With DD-RSH-CAM, we obtain for octahydridosilsesquioxane (H₂O₃Si₂) a photon energy at which the absorption coefficient reaches 10 μm⁻¹ of 12.03 eV, a spectral reflectance at 589 nm of 3.343 %, a n at 589 nm of 1.448, an absorption index k at 589 nm of 0.000, a n at 193 nm of 1.508 and an absorption index k at 193 nm of 0.000.